Computed values

We ran DFT-HSE06 on K3Sr16Sm5SbAsS22 (space group Cm) (remark: 4f levels left out) and found that its calculated band gap is 1.95 eV.

When the (101) surface of CuZn23O24 (space group C2/m) is calculated with DFT-r2SCAN, the surface energy is 0.92 J/m^2.

When tetragonal LaTeF (space group P4/nmm) is calculated with r2SCAN+rVV10, the ρ_calc is 6.77 g/cm3, the energy above the convex hull of competing phases is 44 meV atom⁻¹ and the energy of cohesion is 5.59 eV/atom.

When rhombohedral MoCu₃AsSe₃ (space group R3m) is calculated with DFT-r2SCAN, the bulk modulus K is 43 GPa.

We ran r2SCAN+rVV10 on trigonal Bi₄As₂S₃ (space group P3̄m1) and found that its V/N is 26.4 Å3/atom.

We ran r2SCAN+rVV10 on the (203) surface of monoclinic ZnMg₄S₅ (space group P2/m) and found that its surface energy is 0.56 J/m^2.

We ran DFT-r2SCAN on the (150) surface of orthorhombic PdY (space group Cmcm) and found that its vacuum work function is 3.14 eV.

When NaAcMnWO6 (space group Pc) is calculated with DFT-r2SCAN, the bulk modulus K is 132 GPa.

When monoclinic PdBi₃Y₁₂Se₈ (space group C2/m) is calculated with r2SCAN+rVV10, the V/N is 25.5 Å3/atom.

We ran DFT-r2SCAN on monoclinic hafnium pyroarsenate (HfAs₂O₇) (space group Cc) and found that its formation energy is -2.00 eV/atom.

We ran DFT-r2SCAN on orthorhombic RuHf₂Ge₂ (space group Cmmm) and found that its V/N is 17.1 Å3/atom.

We ran DFT-r2SCAN on tetragonal Ga₄Zn₄BaCs₂Sb₈O₃₂ (space group P4̄) (face: (1 2 2)) (remark: with most of the surface rearranged) and found that its mean specific surface energy of the Wulff polyhedron is 0.49 J/m^2, its percentage of total facet area from the dominant form in the equilibrium morphology is 82 %, its particle flatness (Wulff model) is 1, its equilibrium crystal shape (ECS) elongation is 3.08, its equilibrium crystal shape (ECS) sphericity Ψ is 0.75 and its formation energy at a particle size of 5 nm is -1.723 eV/atom.

We ran r2SCAN+rVV10 on rhombohedral HgOS (space group R3̄m) and found that its ρ_calc is 6.36 g/cm3, its energy above the convex hull of competing phases is 27 meV atom⁻¹ and its energy of cohesion is 2.91 eV/atom.

When NaHgZn2InTe5 (space group P212121) is calculated with r2SCAN+rVV10, the mean specific surface energy of the Wulff polyhedron is 0.38 J/m^2, the percentage of total facet area from the dominant form in the equilibrium morphology is 18 %, the particle flatness (Wulff model) is 1.19, the equilibrium crystal shape (ECS) elongation is 1.01, the equilibrium crystal shape (ECS) sphericity Ψ is 0.95 and the formation energy at a particle size of 5 nm is -0.414 eV/atom.

When monoclinic V₂AlSr₂O₉ (space group P2₁/m) is calculated with r2SCAN+U, the V/N is 13.4 Å3/atom.

When triclinic V₁₂NbIrTi₄Sr₆O₄₈ (space group P1̄) (gap: G0W0, wavelength: 589, thickness: 500) is calculated with DFT-r2SCAN, the calculated Kane energy parameter of the lowest vertical band-to-band transition is 0.00 eV.

When AgPH2S (space group P-4) is calculated with r2SCANh, the net spin moment is 0.00 Bohr magnetons per atom.

We ran DFT-HSE06 on monoclinic Al₃GaO₆ (space group P2₁/c) and found that its formation energy is -2.84 eV/atom.

We ran r2SCAN, with faces that a learned potential relaxed and DFT didn't on tetragonal Co₂La₂Si₂I (space group I4/mmm) and found that its E_f (5 nm NP, from slabs relaxed by MLIP, not DFT) is -0.740 eV/atom.

We ran DFT-r2SCAN on cubic Zn₃Ti₃C (space group Fd3̄m) and found that its ρ_calc is 6.15 g/cm3, its energy above the convex hull of competing phases is -11 meV atom⁻¹, its energy of cohesion is 4.25 eV/atom and its DOS(E_F) is 0.52 per eV per atom.

When trigonal Hg₃Ba₆Ra₃Na₅KAs₆S₆ (space group P31m) is calculated with DFT-r2SCAN, the formation energy is -1.37 eV/atom.

When triclinic TcIn₁₄MgO₂₄ (space group P1̄) is calculated with DFT-r2SCAN, the formation energy is -1.88 eV/atom.

When MoN (phase not stated) is measured, the formation enthalpy is -70 kJ/mol. When δ3-molybdenum mononitride is calculated with DFT-r2SCAN, the formation energy is -0.52 eV/atom.

We ran r2SCAN+rVV10 on the (102̄) surface of monoclinic WNH₃O₃ (space group Pc) (remark: may be polar) and found that its surface energy is 1.08 J/m^2.